Simulation summary

an O vacancy in amorphous Ga-Zn oxide (Ga:Zn = 1:5), 150-atom sample no. 5 by HSE06 + transition-state theory with r²SCAN prefactors (remark: a learned potential made the glass; not checked against measurements) -> log10 of the diffusivity's Arrhenius prefactor in cm²/s (charge +2, 100 to 400 °C) -1.2
fluorine-on-oxygen substitutional defect in InGaZnO4 (amorphous, low density, 5.53 g/cm³), site mean by HSE06 (remark: a learned potential made the glass; not checked against measurements; some of the neutral vacancies are shallow in r2SCAN, and may ionise in a larger cell) -> Fermi level, counted upwards from the conduction band minimum, at which the ion takes two electrons and parts into a neutral O vacancy and a distant ion (charge +1) 0.37 eV
bare Ir(111) surface, band of the symmetric C-H stretch of CH3 bonded to Pt (3 modes per cell) at the reacting site after the step Pt(MeCp)Me3 → C9H15Pt* + H* (Pt(MeCp)Me3 dissociates at a C-H bond of the ring's methyl), computational cell 1.0 nm² in area by rev-vdW-DF2 (remark: not checked against measurements; the product may have lower forms) -> infrared intensity (per cell, field normal to the surface) 22 km/mol
TiSi2 (#70), Os interstitial defect (Os_i) by r2SCAN (remark: not checked against measurements) -> solution energy (against bulk Os) 2.71 eV
rutile TiO2 (P42/mnm), Co on Ti's site, charge 0, spin 1/2, about C1 symmetry, nucleus: Co with 6 O at 1.85 to 1.91 Å, part of the defect and with the most spin by HSE06 (remark: not checked against measurements; a lower, rearranged state exists) -> quadrupole coupling eQVzz/h of ⁵⁹Co -134 MHz, field-gradient asymmetry η 0.33
SiC (P63mc), O on C's site at the C core of the basal 90° Shockley partial, 4H polytype, Burgers vector 1/3⟨1-100⟩, line along ⟨11-20⟩, glide plane (0001), core structure: glide set, with the single-period reconstruction, one defect per 12.3 Å of line by r2SCAN -> distance from O to its nearest atom (at the core, charge 0) 1.73 Å, Löwdin charge of O (at the core, charge 0) -0.73 e, distance of its best site from the core's centre (charge 0) 1.4 Å, excess Voronoi volume of its best site in the clean core (charge 0) -6.0 %
the aqueous cleavage of the Si-N bond of Si(OSiH3)3-NHSiH3 (a cluster model of silicon oxynitride) by F⁻ with NH4⁺, 3 further explicit waters, etchant at 1 mol/L, its parts already together, associative path by PBE0-D3(BJ)/SMD//B3LYP-D4 (remark: this method missed its lab check) -> Gibbs energy of the reactant complex relative to the separated reactants (25 °C) 29.2 kJ/mol, Gibbs energy of the first transition state relative to the separated reactants (Si-F forms, 25 °C) 46.4 kJ/mol, Gibbs energy of the first intermediate relative to the separated reactants (adduct, 25 °C) 25.8 kJ/mol, Gibbs energy of the second transition state relative to the separated reactants (H transfer, 25 °C) 53.6 kJ/mol, Gibbs energy of the second intermediate relative to the separated reactants (adduct, 25 °C) 29.4 kJ/mol, Gibbs energy of the third transition state relative to the separated reactants (Si-N breaks, 25 °C) 54.2 kJ/mol
Al(CH2CHCH2)(CH3)(ads) → Al(CH2CHCH2)(ads) + CH3(ads) on Ni2Al3(10-11) with Al termination by r²SCAN+rVV10//rev-vdW-DF2 (remark: this method puts whole depositions too far uphill) -> reaction energy (each species adsorbed separately) -0.11 eV
4H-SiC (space group P6₃mc) with 1.56% of the Si atoms replaced by V (7.6×10²⁰ cm⁻³), r2SCAN cell dimensions of the dopant-free crystal, periodic neutral dopants, k site 4-fold coordinated by C, local point group m, spin-orbit effects excluded by LAK on r²SCAN geometries (remark: not checked against measurements; another form is close in energy, and other methods may prefer it) -> shift of the valence band edge on doping (aligned at the host's cores) -0.050 eV, spectral weight kept by the valence band edge 96 %, share of the valence band edge on V 1.0 %, spin splitting of the valence band edge (minority minus majority) 0.003 eV, shift of the conduction band edge on doping (aligned at the host's cores) -0.041 eV, spectral weight kept by the conduction band edge 65 %
In at the Σ3 (112)[1-10] symmetric tilt grain boundary in fcc Rh, one solute atom per 0.71 nm² by RPBE (remark: only its sign in r2SCAN was checked against measurements) -> Rice-Wang change in the work of separation per solute atom (negative if embrittling) (solute at its most stable site on either fracture surface) -1.12 eV
hydroxylated α-Al2O3(0001), with 15.3 bridging OH per nm², reaction O-Al(iBu)2* + H2O → O-Al(iBu)(OH)* + isobutane (co-reactant's ligand exchange; following O-H* + Al(iBu)3 → O-Al(iBu)2* + isobutane; the grafted Al is bonded to one O and one OH of the surface), 1.37 nm² cell by r²SCAN+rVV10 -> length of the new Al-O bond in the product 1.78 Å
interstitially incorporated Ir in amorphous Ta2O5, +1 charge state, Fermi level at the middle of the gap, averaged over supercells using the most stable site in each by HSE06 on r²SCAN geometries (remark: not checked against measurements; a learned potential made the glass) -> solution energy (against a free Ir atom) -4.38 eV